Calculated properties

Calculations on Cu2Sb-type manganese aluminum germanide (biaxially strained by -0.75% in the (001) plane) with DFT (PBEsol) yield a magnetic moment of 0.6 Bohr magnetons per atom. In the lab, unstrained MnAlGe (Cu2Sb type, P4/nmm) shows a saturation moment per atom of 0.567 μB (spontaneous moment). Calculations on Ag₄Sr (I4/mmm, #139) (biaxially strained by -0.8% in the (100) plane) with AM05 yield an electronic density of states near the Fermi level (within about 0.2 eV) of 0.345 states/eV per atom, a strain energy of 0.218 meV per atom and a mean in-plane normal stress in the tension-positive convention of -0.266 GPa. Calculations on AsBi₂Zr₃ (Cmcm, #63) (in the unit cell of Zr₃Bi₂Sb) with r²SCAN+SOC yield an electronic density of states near the Fermi level (within about 0.4 eV) of 0.558 states/eV per atom. Calculations on SrEuPd2As2 (Imm2) with DFT (PBEsol) yield a formation energy of -1.0 eV/atom. Calculations on C₇H₅P (Pc, #7) (-0.5% axial strain in the [010] direction) with rVV10 yield a strain energy of 0.009 meV per atom and a σ (uniaxial, tension positive) of -0.049 GPa. With r2SCAN meta-GGA, we obtain for Au₇Ni₂ (P3̄1m, #162) (-1% axial strain in the [11̄00] direction) an electronic density of states near the Fermi level (within about 0.2 eV) of 0.589 states/eV per atom, a strain energy of 0.448 meV per atom and a σ (uniaxial, tension positive) of -0.860 GPa. With r2SCAN meta-GGA, we obtain for Fe₂In₃Mn (P4/mmm, #123) (remark: not the ground state; doubtful: it relaxed to a cell whose proportions differ from the given one's by over 8%) a lowest zone-center optical phonon frequency (negative if imaginary) of 60.03 cm⁻¹. With r²SCAN+rVV10, we obtain for S₃Se₂TeZr₃ (P3m1, #156) (biaxially strained by +1.6% in the (0001) plane) an electronic density of states near the Fermi level (within about 0.2 eV) of 0.202 states/eV per atom. Calculations on NbAg2 (P6/mmm) with DFT (PBEsol) yield a formation energy of 0.2 eV/atom. Calculations on Nb2SiC (P63/mmc) (+2% biaxial strain in the (0001) plane) with r2SCAN meta-GGA yield an a of 3.292 angstrom, a c lattice constant of 12.09 angstrom, a density ρ of 6.613 g/cc, a mean distance to the closest neighbouring atom of 2.338 angstrom, a minimum distance from Si to its nearest neighbors of 2.651 angstrom and a longest Si–X distance (X = first-shell neighbor) of 2.651 angstrom. With r²SCANh, we obtain for Al₃Ga₃S₆Se₂Te (Cm, #8) a calculated band-gap energy of 1.6 eV. With HSE06+D3, we obtain for C₄Cl₃CoO₄Si (R3, #146) a calculated minimum direct band gap of 5.431 eV. Calculations on AuH₂NaS₂ (Pm, #6) with GW (G₀W₀@PBE) yield a calculated minimum direct band gap of 2.168 eV. With HSE06+D3(BJ), we obtain for Zr2S3Se (Fmm2) (at 4 GPa) a calculated band-gap energy of 0.0 eV. With MACE-MPA-0 (machine-learned potential), we obtain for GePRh₂Y (I4mm, #107) an isotropic shear modulus μ (Hill approximation) of 58.87 GPa, a Young's modulus (Voigt–Reuss–Hill average) of 154.9 GPa, a C11 of 239.3 GPa, a C12 of 89.22 GPa, a C13 of 103.0 GPa and a C33 of 197.2 GPa. Calculations on C₇H₅Br₂NO₂ (P1̄, #2) (+1.5% axial strain in the [001] direction) with r²SCAN+D3(BJ) yield a hole eff. mass (directional harmonic avg.) of 2.844 m₀.